Simulation summary

formula & functional & remark & effective work function [eV] \\
\hline
film of Sr3Au on amorphous ZrO2 & r2SCAN meta-GGA & a learned potential made the glass; this method failed a lab check: effective work function on HfO₂ & 3.49 \\
film of Ca3Pt on amorphous HfSiO4 & r2SCAN meta-GGA & a learned potential made the glass; this method failed a lab check: effective work function on HfO₂ & 3.73 \\
film of CaSi on amorphous HfSiO4 & r2SCAN meta-GGA & a learned potential made the glass; this method failed a lab check: effective work function on HfO₂ & 3.68 \\
film of Cu on amorphous HfO2 & r2SCAN meta-GGA & a learned potential made the glass; this method failed a lab check: effective work function on HfO₂ & 4.05 \\
AlBa on amorphous HfSiO4 & r2SCAN meta-GGA & a learned potential made the glass; this method failed a lab check: effective work function on HfO₂ & 3.51 \\
film of IrW on amorphous HfO2 & r2SCAN meta-GGA & a learned potential made the glass; this method failed a lab check: effective work function on HfO₂ & 4.25 \\
Au3Ti on amorphous Al2O3 & r2SCAN meta-GGA & a learned potential made the glass; this method failed a lab check: effective work function on HfO₂ & 4.36 \\
Y3Be on amorphous HfSiO4 & r2SCAN meta-GGA & a learned potential made the glass; this method failed a lab check: effective work function on HfO₂ & 3.68 \\
film of Pb on amorphous Al2O3 & r2SCAN meta-GGA & a learned potential made the glass; this method failed a lab check: effective work function on HfO₂ & 4.16 \\
film of MoN on amorphous HfSiO4 & r2SCAN meta-GGA & a learned potential made the glass; this method failed a lab check: effective work function on HfO₂ & 4.40 \\
film of Pt3Cu on amorphous ZrO2 & r2SCAN meta-GGA & a learned potential made the glass; this method failed a lab check: effective work function on HfO₂ & 4.94 \\
AuPt on amorphous ZrO2 & r2SCAN meta-GGA & a learned potential made the glass; this method failed a lab check: effective work function on HfO₂ & 4.98 \\